Task: estimate the r²SCAN+D3(BJ)-ATM result for triclinic TaLa₂LiS₄O₂ [P1, No. 1].
Answer: harmonic average of the effective mass of holes over crystal directions 0.818 m_e

Task: estimate the r²SCAN+D3(BJ) result for orthorhombic BSeF [Amm2, No. 38].
Answer: harmonic average of the effective mass of holes over crystal directions 0.725 m_e

Q: What does BEEF-vdW give for RbAuF6 [R-3]?
A: The harmonic average of the effective mass of holes over crystal directions is 4.891 m_e, the VRH shear modulus G is 7.79 GPa, the isotropic Young's modulus in the Voigt–Reuss–Hill (VRH) scheme is 20.35 GPa, the elastic stiffness c11 is 33.56 GPa and the elastic stiffness c12 is 12.19 GPa.

Task: estimate the SCAN+rVV10 result for hexagonal bismuth selenoiodide [P6₃mc, No. 186].
Answer: harmonic average of the effective mass of holes over crystal directions 1.013 m_e

Task: estimate the optB88-vdW result for triclinic SnTlAgClF₅ [P1, No. 1] (remark: doubtful).
Answer: harmonic average of the effective mass of holes over crystal directions 7.034 m_e

Task: estimate the DFT-LDA result for BeHgZnTe3 [Imm2].
Answer: harmonic average of the effective mass of holes over crystal directions 0.163 m_e

Task: estimate the LMBJ result for monoclinic GaInY₄N₆ [P2/m, No. 10] (remark: doubtful).
Answer: harmonic average of the effective mass of holes over crystal directions 0.839 m_e

Q: What does GGA-PBEsol give for Zn5NiO6 [C2/m] (remark: doubtful)?
A: The harmonic average of the effective mass of holes over crystal directions is 1.105 m_e.